Task: estimate the r²SCAN ΔSCF on r²SCAN+rVV10 geometries result for a C atom (in C3H6O; bonded to O and 2 C, and to O of the surface) of reacted acetone (turned into C3H7O2 (with OH from the slab, on Ti)) on hydroxylated anatase TiO2 (001) facet with 4.7 singly coordinated OH groups per nm² (0.78 nm⁻² coverage) (remark: the real surface's full reconstruction is left out; other products may be lower).
Answer: C 1s binding energy (referenced to the vacuum level of the adsorbate-free surface, calibrated to one measured line) 293.48 eV

Q: What does PBEsol ΔSCF on r²SCAN+rVV10 geometries give for a C atom (bonded to 3 H and Al, and to Hf of the surface) of intact adsorbed AlMe2(OiPr) on clean monoclinic HfO2(-111) surface (0.76 nm⁻² coverage) (remark: its lab check passed, but had no case like this)?
A: The C 1s binding energy (referenced to the vacuum level of the adsorbate-free surface, calibrated to one measured line) is 288.83 eV.

Task: estimate the RPBE ΔSCF on r²SCAN+rVV10 geometries result for a C atom (bonded to 3 C and Ru) of intact adsorbed Ru(EtCp)2 on distorted, bare (100) slab of cubic TaN (0.65 nm⁻² coverage) (remark: its lab check passed, but had no case like this; the thin slab distorts; the surface is metastable, as it has a lower form; a lower magnetic state wasn't used; partly dissociated, with a bond stretched by over 18%; the slab is probably too thin, so it may be 0.4 eV off; a bond of the surface opens).
Answer: binding energy of the C 1s photoemission line (zero at the Fermi level, calibrated using one measured line) 284.77 eV

Task: estimate the HSE06 ΔSCF on r²SCAN+rVV10 geometries result for a C atom (in C5H12CuNO; bonded to 3 H and C) of the adsorbed product of the step O-H* + Cu(dmap)2 → O-Cu(dmap)* + Hdmap (dmap = 1-dimethylamino-2-propoxo) on (101)-oriented α-cristobalite SiO2 with a single-silanol surface concentration of 4.9 × 10¹⁴ cm⁻² (0.61 nm⁻² coverage) (remark: its lab check passed, but had no case like this; the product may have lower forms).
Answer: C 1s binding energy (referenced to the vacuum level of the adsorbate-free surface, calibrated to one measured line) 290.89 eV

Q: What does PBEsol ΔSCF on r²SCAN+rVV10 geometries give for a C atom (in C2H6N; bonded to 3 H and N; C-N 1.43 Å) of the adsorbed product of the step Hf(NMe2)3* → Hf(NMe2)2* + NMe2* (earlier: Hf(NMe2)4 dissociates at its bond to NMe2) on bare monoclinic ZrO2(-111) (coverage 0.75 per nm²) (remark: its lab check passed, but had no case like this; the product may have lower forms)?
A: The C 1s binding energy (referenced to the vacuum level of the adsorbate-free surface, calibrated to one measured line) is 291.03 eV.

Q: What does r²SCAN ΔSCF on r²SCAN+rVV10 geometries give for a C atom (in C5H5Mg; bonded to H, 2 C and Mg; one of 5 alike) of reacted MgCp2 (turned into C10H10ClMg (with Cl from the slab, on Cl and Si)) on dimerized (100) surface of Si0.5Ge0.5 with (2×1) periodicity and one chlorine atom adsorbed on each dimer atom (0.82 nm⁻² coverage) (remark: its lab check passed, but had no case like this; one random arrangement of the alloy; other products may be lower)?
A: The C 1s binding energy (referenced to the vacuum level of the adsorbate-free surface, calibrated to one measured line) is 289.35 eV.

Q: What does PBEsol ΔSCF on r²SCAN+rVV10 geometries give for a C atom (in C2H6In; bonded to 3 H and In; one of 2 alike) of reacted InMe3 (split into C2H6BrIn (with Br from the slab, with no bond to the surface) and CH3 (on Si)) on Br-terminated Si(100)-(2×1) (one Br per dimer atom) (0.85 nm⁻² coverage) (remark: its lab check passed, but had no case like this; other products may be lower)?
A: The C 1s binding energy (referenced to the vacuum level of the adsorbate-free surface, calibrated to one measured line) is 288.61 eV.

Q: What does HSE06 ΔSCF on r²SCAN+rVV10 geometries give for a C atom (in C2CoO2; bonded to O and Co; one of 2 alike) of the adsorbed product of the step O-H* + CoCp(CO)2 → O-Co(CO)2* + CpH on hydroxylated α-Al2O3(0001) slab carrying 15.3 bridging OH groups per square nanometer of surface (0.73 nm⁻² coverage) (remark: its lab check passed, but had no case like this; the product may have lower forms; less sure, as electrons probably drifted into a level that the hole pulls down)?
A: The C 1s binding energy (referenced to the vacuum level of the adsorbate-free surface, calibrated to one measured line) is 292.01 eV.

Task: estimate the PBEsol ΔSCF on r²SCAN+rVV10 geometries result for a C atom (bonded to H, O and 2 C) of intact adsorbed iPrOH on bare, unpassivated (10-10) GaN (1.01 nm⁻² coverage) (remark: its lab check passed, but had no case like this; at best metastable, as a reacted form is lower).
Answer: C 1s binding energy (referenced to the vacuum level of the adsorbate-free surface, calibrated to one measured line) 291.73 eV

Task: estimate the r²SCAN ΔSCF on r²SCAN+rVV10 geometries result for a C atom (bonded to 3 H and C; one of 4 alike) of intact adsorbed Si(OEt)4 on clean (010)-oriented NiSi surface (Pnma convention, b shorter than a and c) (0.44 nm⁻² coverage) (remark: its lab check passed, but had no case like this; the thin slab distorts; the surface is metastable, as it has a lower form).
Answer: binding energy of the C 1s photoemission line (zero at the Fermi level, calibrated using one measured line) 285.55 eV

Q: What does r²SCAN ΔSCF on r²SCAN+rVV10 geometries give for a C atom (in C2H5; bonded to 3 H and C) of reacted ZnEt2 (split into C2H5Zn (on Ga and O) and C2H5 (on Ga)) on pristine β-Ga2O3(010) (0.73 nm⁻² coverage) (remark: its lab check passed, but had no case like this; the surface is metastable, as it has a lower form; other products may be lower)?
A: The C 1s binding energy (referenced to the vacuum level of the adsorbate-free surface, calibrated to one measured line) is 290.58 eV.

Q: What does PBEsol ΔSCF on r²SCAN+rVV10 geometries give for a C atom (bonded to H and 2 O) of intact adsorbed HCOOH on bare, unpassivated (111) Cu2O (0.81 nm⁻² coverage) (remark: its lab check passed, but had no case like this; another termination may be more stable; the surface is metastable, as it has a lower form; partly dissociated, with a bond stretched by over 18%; includes a rearrangement of the slab; less sure, as electrons probably drifted into a level that the hole pulls down)?
A: The C 1s binding energy (referenced to the vacuum level of the adsorbate-free surface, calibrated to one measured line) is 292.93 eV.

Q: What does PBEsol ΔSCF on r²SCAN+rVV10 geometries give for a C atom (in a molecule with no bond to the surface; bonded to 2 H, N and C) of intact adsorbed (3-aminopropyl)triethoxysilane on β-Si3N4(0001) with 6.0 NH2 and 6.0 NH per nm² (coverage 0.67 per nm²) (remark: its lab check passed, but had no case like this)?
A: The C 1s binding energy (referenced to the vacuum level of the adsorbate-free surface, calibrated to one measured line) is 289.97 eV.

Task: estimate the HSE06 ΔSCF on r²SCAN+rVV10 geometries result for a C atom (bonded to 3 H and Si; one of 3 alike) of intact adsorbed SiMe3Cl on La2O3(0001) (hexagonal phase, clean surface) (0.83 nm⁻² coverage) (remark: its lab check passed, but had no case like this; at best metastable, as a reacted form is lower; a little less sure, as it converged slowly).
Answer: C 1s binding energy (referenced to the vacuum level of the adsorbate-free surface, calibrated to one measured line) 289.41 eV

Task: estimate the PBEsol ΔSCF on r²SCAN+rVV10 geometries result for a C atom (bonded to 3 H and N; one of 2 alike) of intact adsorbed SiH3(NMe2) on bare, unpassivated (100) TiN (0.86 nm⁻² coverage) (remark: its lab check passed, but had no case like this; the hole is probably overscreened in this small cell).
Answer: binding energy of the C 1s photoemission line (zero at the Fermi level, calibrated using one measured line) 286.53 eV

Task: estimate the r²SCAN ΔSCF on r²SCAN+rVV10 geometries result for a C atom (in C6H18N3Sn; bonded to 3 H and N; C-N 1.48 Å; one of 2 alike) of reacted Sn(NMe2)4 (split into C6H18N3Sn (on In) and C2H6N (on P)) on bare, unpassivated (110) InP (0.68 nm⁻² coverage) (remark: its lab check passed, but had no case like this; other products may be lower).
Answer: C 1s binding energy (referenced to the vacuum level of the adsorbate-free surface, calibrated to one measured line) 290.31 eV

Task: estimate the PBEsol ΔSCF on r²SCAN+rVV10 geometries result for a C atom (in CO; bonded to O, and to 3 Ir of the surface) of the adsorbed product of the step CCTBA → CO* + C11H10Co2O5* (CCTBA dissociates at its Co-C bond) on clean (111) surface of iridium (0.98 nm⁻² coverage) (remark: its lab check passed, but had no case like this; the product may have lower forms).
Answer: binding energy of the C 1s photoemission line (zero at the Fermi level, calibrated using one measured line) 285.60 eV

Q: What does PBEsol ΔSCF on r²SCAN+rVV10 geometries give for a C atom (in CO; bonded to O, and to Cu of the surface) of the adsorbed product of the step CoCp(CO)2 → Co(C5H5)(CO)* + CO* on clean (110) surface of copper (0.93 nm⁻² coverage) (remark: its lab check passed, but had no case like this; the product may have lower forms)?
A: The binding energy of the C 1s photoemission line (zero at the Fermi level, calibrated using one measured line) is 286.18 eV.

Task: estimate the PBEsol ΔSCF on r²SCAN+rVV10 geometries result for a C atom (bonded to 3 H and N; one of 4 alike) of intact adsorbed SiMe2(NMe2)2 on bare bixbyite In2O3(111) (coverage 0.56 per nm²) (remark: its lab check passed, but had no case like this).
Answer: C 1s binding energy (referenced to the vacuum level of the adsorbate-free surface, calibrated to one measured line) 291.43 eV